First-principles data

B3LYP-D4/C-PCM with no outer waters predicts that the [Cr(C₃H₄N₂)₂(H₂O)₄]³⁺ complex in water (octahedral, quartet, ligand bound by 2 ring N, protonated at ring N ×2; ligand, in any protonation state: pyrazole) has a O-H bond length of the most positive H of 0.974 Å, a zero-point energy of 655.2 kJ/mol and a coordination number of Cr of 6. r²SCAN+rVV10 predicts that the reaction O-H* + CoCp(CO)2 → O-Co(CO)2* + CpH (first ligand exchange) on hydroxyl-covered α-Al₂O₃(0001) surface bearing 15.3 bridging OH groups nm⁻² (1.37 nm² cell) has a H-C distance at the transition state (a bond that the reaction forms) of 1.23 Å, a Co-O distance at the transition state (a bond that the reaction forms) of 2.36 Å, a O-H distance at the transition state (a bond that the reaction breaks) of 1.43 Å, a Co-C distance at the transition state (a bond that the reaction breaks, shortest of 5) of 2.03 Å, a Co-C distance at the transition state (a bond that the reaction breaks, longest of 5) of 2.46 Å and a lower bound on the transition state's imaginary frequency of 437 cm-1. r²SCAN+rVV10 gives Hf(NEtMe)4 adsorbed on fluorinated rutile SnO2(110), with 4.7 terminal F and 4.7 bridging F per nm² (coverage 0.58 per nm², intact) (remark: a lower structure may have been missed; at best metastable, as a reacted form is lower in r2SCAN+rVV10) a nonlocal dispersion term of the adsorption energy of -0.96 eV. rev-vdW-DF2//r²SCAN+rVV10 gives the reaction O-TiCl3* + H2O → O-TiCl2(OH)* + HCl (co-reactant's ligand exchange; following O-H* + TiCl4 → O-TiCl3* + HCl; the grafted Ti is bonded to two O and one OH of the surface) on hydroxylated monoclinic ZrO2(001), with 7.5 bridging OH per nm² (1.07 nm² cell) (remark: not checked against measurements) an adsorption energy before reaction (negative if bound) of -1.14 eV, a reaction energy (from the separated reactants to the separated products) of 0.36 eV, a reaction energy (from the separated reactants to the separated products, at the best site found) of -0.03 eV, a reaction energy (from the separated reactants to the adsorbed products, before desorption) of -0.21 eV and a desorption energy of the gaseous product of 0.58 eV. DFT (r2SCAN) predicts that an O atom (bonded to 3 In and 1 Zn; 3.49 Å from the defect) at an O vacancy with one H 4.6 Å away (charge -1; as H on metal; the missing O was bonded to 3 In and 1 Zn; the metals nearest to the vacant site are In at 1.7 Å, In at 2.3 Å, In at 2.5 Å, In at 2.5 Å and Zn at 3.5 Å) in amorphous indium zinc oxide with an atomic In:Zn ratio of 1:1 (remark: such values missed their lab check; a learned potential made the glass; it may ionize in a larger cell; metals trap two of the electrons, and in HSE06 such forms are almost never as stable as charge +1) has a quadrupole coupling C_Q of ¹⁷O of -2.54 MHz and a field-gradient asymmetry η of 0.86. optB88-vdW//rev-vdW-DF2 gives the decomposition of surface-bound CH₃CH₂OH to surface-bound CH₃CH₂O and H on Rh(111) with 3.0 coadsorbed CH₂CHCH₂ per nm² (1.01 nm² cell) (remark: not checked against measurements) a reaction energy (each species adsorbed separately) of -0.11 eV. LAK ΔSCF on r²SCAN geometries gives the O atom (of those within 4 Å) whose 1s level changes most at an O vacancy (charge +2) in amorphous In-Ga-Zn oxide (In:Ga:Zn = 3:1:1) (remark: not checked against measurements; a learned potential made the glass; without the cell's charged background, about 0.2 eV higher per unit of positive charge; some sites aren't minima in HSE06; some sites include a lasting rearrangement of the glass) a core-level O 1s binding-energy shift (relative to its element's mean in the defect-free film, mean over 34 sites) of 0.52 eV, a core-level O 1s binding-energy shift (relative to its element's mean in the defect-free film, lowest of 34 sites) of -0.34 eV, a core-level O 1s binding-energy shift (relative to its element's mean in the defect-free film, highest of 34 sites) of 1.49 eV, a core-level O 1s binding-energy shift (relative to its element's mean in the defect-free film, mean over the 5 sites where it's bonded to 2 In, 1 Ga and 1 Zn) of 0.71 eV and a core-level O 1s binding-energy shift (relative to its element's mean in the defect-free film, mean over the 4 sites where it's bonded to 3 In) of 0.20 eV. r²SCAN+rVV10//rev-vdW-DF2 predicts that the reaction Si2H6* → 2 SiH3* on Si-terminated tetragonal WSi2(112) precovered with 14.5 Si per nm² (1.24 nm² cell) (remark: the same calculation in rev-vdW-DF2 missed its lab check on clean surfaces' barriers; the surface itself rearranges; the layer rearranges into a lower form than its reference; the search may have missed a lower arrangement of the layer) has a reverse activation barrier from the separately adsorbed products of 2.71 eV.